DFT results

crystal  system  method  remark  result
thermal ALD Ru on Ru(0001), pulse sequence RuCl4 → HI → H2  doses: 10 Pa for 2 s then 100 Pa for 10 s then 100 Pa for 10 s, with 5 s purges  a mean-field microkinetic model on RPBE//rev-vdW-DF2 (worse than guessing on published processes)  this model missed its lab check; no growth of Ru; that may be false, as this functional puts deposition too far uphill  net Ru growth per cycle (100 °C) 0.086 atoms/nm²
thermal ALD of RuSi on Ru/Si-terminated CsCl-type RuSi(110) from Ru3(CO)12, then SiH3N(CH3)2  doses: 10 Pa for 2 s then 100 Pa for 10 s, with 5 s purges  a mean-field microkinetic model on r2SCAN+rVV10//rev-vdW-DF2 (worse than guessing on published processes)  this model missed its lab check; growth from the precursor alone may be false; the model has no sink for the precursor's carbon, so any that stays limits growth; saturation is unsure, as dense layers rebuild the surface; unlimited, CVD-like growth from an endless supply of gas, off the film's composition, with solid C favoured  net Ru growth per cycle (200 °C) 18 atoms/nm²; net Si growth per cycle (200 °C) 8.3 atoms/nm²; net Ru growth per cycle (300 °C) 9900 atoms/nm²; net Si growth per cycle (300 °C) 980 atoms/nm²; net Ru growth per cycle (400 °C) 220000 atoms/nm²; net Si growth per cycle (400 °C) 24000 atoms/nm²